optB86b-vdW run on tetragonal InCsCl4 in P42/nmc, tetragonal finished: magnetization M = 0.00 μB/atom
r²SCAN, of the electrons alone, at long wavelengths run on β-strontium cyanamide finished: refractive index = 1.737, double refraction = 0.409